Computed values

We ran MACE-MPA-0 (machine-learned potential) on Cr2VTa4N7 (space group C2/m) and found that its formation energy is -0.85 eV per atom. We ran r²SCAN on zircon (ZrSiO4) ((100) biaxial strain, ε_∥ = +1.5%, ε_⊥ = 0) and found that its hole mass (harmonic mean over directions) is 2.368 m_e, its energy relative to the unstrained cell is 8.344 meV/atom and its mean in-plane stress, positive in tension is 8.354 GPa. When GaNi2BaSi (space group I4mm) is calculated with MACE-MPA-0 (machine-learned potential), the volume is 20.5 Å³ per atom. We ran PBEsol on Pt4MgAu (space group P-6) and found that its formation energy is -0.32 eV per atom. When VHfO4 (space group P-4m2) is calculated with PET-OMat-S (machine-learned potential), the lowest optical phonon at the zone centre (negative if imaginary) is -69.65 cm⁻¹. When vulcanite CuTe (space group Pmmn) is calculated with r2SCAN+D3(BJ), the density of states within about 0.2 eV of the Fermi level is 0.331 states/eV per atom and the mean Fermi velocity is 7.619 10⁵ m/s. When Li2VCrO4 (space group C2/m) is calculated with PBE, the largest spin moment on one atom is 2.592 μB. When ZrSi (space group Cmmm) (in the unit cell of TiSi) is calculated with WC (remark: without LO-TO splitting), the highest zone-center phonon frequency is 440 cm⁻¹.